PBE gives the (001) surface of RhNi2Al3 (C2/m) (6.2 Å film) a density of states N(E) averaged over approximately E_F ± 0.2 eV of 0.456 states/eV per atom.
r2SCAN predicts that the (110) facet of RuNiGe2 (P4/mmm, no. 123) (thickness t = 8.5 Å) has a work function of 4.7 eV.
LDA predicts that neutral V_Al (next to 1 Al and 3 Te) in Al2TeSe (R3m, no. 160) (28-atom cell, μ_i = μ_i(pure element)) (remark: doubtful: it includes the strain energy of another functional's geometry) has a ΔE_f of 1.9 eV.
PBE predicts that Ga_Sn (site 1 of 3) in SnC (P63mc, no. 186) (4.17% Ga substitution) has a lattice parameter along the a axis of 3.582 Å, a unit cell dimension c of 17.59 Å, a mean distance between the dopant and its 4 nearest neighbours of 2.103 Å and a relative change in volume per atom of -0.929 %.